Computed values

| compound | symmetry | method | result |
|---|---|---|---|
| Rb<sub>2</sub>PbPuBr<sub>8</sub> | P2/m | r²SCAN+U | net magnetization 0.33 μB/atom |
| CuRuO<sub>4</sub> | P2<sub>1</sub>/c | r2SCAN | cell volume per atom 10.1 A^3/atom |
| Ca<sub>12</sub>Ni<sub>6</sub>Ga | Im-3 | r2SCAN | per-atom electron population of the occupied Ni(3d) states 9.1; centroid of the occupied Ni 3d PDOS (E<sub>F</sub> = 0) -1.52 eV; per-atom electron population of the occupied Ga(4s) states 1.7; centroid of the occupied Ga 4s PDOS (E<sub>F</sub> = 0) -5.53 eV; per-atom electron population of the occupied Ga(4p) states 3.4; centroid of the occupied Ga 4p PDOS (E<sub>F</sub> = 0) -1.01 eV |
| SrYO(BO<sub>3</sub>) | Pnma | HSE06 | calculated minimum vertical gap between the valence and conduction bands 5.90 eV; calculated SOC-corrected band gap 5.90 eV |
| Fr<sub>2</sub>NaMnH<sub>6</sub> | P-3m1 | r2SCAN | per-atom electron population of the occupied Mn(3d) states 5.7; mean energy of the filled manganese 3d states measured from the valence band edge -2.51 eV; per-atom electron population of the occupied H(1s) states 1.4; mean energy of the filled hydrogen 1s states measured from the valence band edge -3.71 eV |
| Li2AgNiF6 | P1 | r²SCAN+U | energy offset ΔE to the next same-spin valence band 0.80 eV; absolute VBM↑–VBM↓ separation 0.28 eV |
| LiTlGa<sub>2</sub>Cl<sub>8</sub> | R-3 | r²SCAN shifted to the HSE06 gap+SOC | zero-frequency electronic refractive index 1.81; high-frequency dielectric constant 3.27; refractive index n (λ = 589 nm) 1.84; birefringence in the long-wavelength limit 0.015; double refraction for 589 nm light 0.017; Abbe number 37 |
| KNaNpCl<sub>6</sub> | P-31c | r²SCAN+U | EFG tensor eigenvalue V<sub>zz</sub> for K -0.144 ×10²¹ V/m²; potassium electric field gradient (EFG) asymmetry parameter 0.00; size of the K NMR quadrupolar coupling C<sub>Q</sub> 0.211 MHz; frequency of the uppermost K NQR line 0.105 MHz; EFG tensor eigenvalue V<sub>zz</sub> for Na 0.133 ×10²¹ V/m²; sodium electric field gradient (EFG) asymmetry parameter 0.00 |
| RbMgAcBr<sub>6</sub> | P-31c | r²SCAN+rVV10 | size of the Mg NMR quadrupolar coupling C<sub>Q</sub> 0.726 MHz; frequency of the uppermost Mg NQR line 0.218 MHz; EFG tensor eigenvalue V<sub>zz</sub> for Ac 11.2 ×10²¹ V/m²; actinium electric field gradient (EFG) asymmetry parameter 0.00; EFG tensor eigenvalue V<sub>zz</sub> for Br -8.50 ×10²¹ V/m²; bromine electric field gradient (EFG) asymmetry parameter 0.86 |
| Ce2CuS4 | P21/m | r2SCAN | enthalpy of formation -1.80 eV per atom |
| SnB<sub>2</sub>O<sub>3</sub>F<sub>2</sub> | P31m | r²SCAN+SOC | SOC-induced valence-band spin splitting 0.00 meV; spin-orbit-induced spin splitting in the conduction band 0.00 meV |
| SrGeP2 | I-42d | HSE06 | calculated E<sub>g</sub> 1.32 eV |
| TlV(SO<sub>4</sub>)<sub>2</sub> | R-3 | HSE06 | calculated E<sub>g</sub> 3.32 eV |
| YbAgAuSi<sub>2</sub> | I-4m2 | r2SCAN | CIELAB lightness 72; CIELAB red-green coordinate a* 0.00; color parameter b* 1; metric chroma C*<sub>ab</sub> 1 |
| LiSr<sub>2</sub>Ge<sub>3</sub> | Fmmm | r2SCAN | strontium 4d density of states at the Fermi energy per eV per strontium atom 0.20; germanium 4s density of states at the Fermi energy per eV per germanium atom 0.003; germanium 4p density of states at the Fermi energy per eV per germanium atom 0.18 |
| Fe<sub>6</sub>Ge<sub>5</sub> | C2/m | r2SCAN | logarithmic volume derivative of the magnetic moment 1.10; hydrostatic bulk modulus 128 GPa |
| Rb<sub>2</sub>MoS<sub>4</sub> (rubidium tetrathiomolybdate) | Pnma | r²SCAN+rVV10 | bulk modulus B 19 GPa |
| CaMoO<sub>3</sub>(SeO<sub>3</sub>) | P-1 | r²SCAN shifted to the HSE06 gap | refractive index n for 589 nm light polarised at 27° to the c axis 2.08; n (λ = 589 nm, E at 33° to a) 2.12; n (λ = 589 nm, E at 9° to b) 2.24 |
| RbCdRuCl<sub>6</sub> | C2 | r²SCAN+rVV10 | saturation magnetization 0.045 T |
| MgZrRuPt | F-43m | r2SCAN | reflectance at 450 nm 45 %; reflectance at 550 nm 47 %; reflectance at 633 nm 48 %; reflectance at 650 nm 46 % |
| Pd<sub>8</sub>AuIn<sub>2</sub> | C2/m | r2SCAN | bulk modulus B 159 GPa |
| La6TeSe2S3 | C2/m | r²SCAN+rVV10 | calculated SOC-corrected band gap 0.00 eV |
| Ca<sub>10</sub>Sb<sub>4</sub>O<sub>3</sub> | I4/mmm | r2SCAN | real part ε<sub>1</sub> of the complex permittivity for 633 nm light 4.6; optical dielectric constant (imaginary part, 633 nm) 1.3 |
| CsCoHfS<sub>3</sub> | P2<sub>1</sub>/m | r2SCAN | enthalpy of formation -1.44 eV per atom |